Calculated properties

DFT (PBE) predicts that In3AlB2P2As4 (C2) has an energy of mixing ΔE_mix (reference states: In2BPAs2 and Al2BPAs2, both in space group I-4m2) of 4.537 meV atom⁻¹.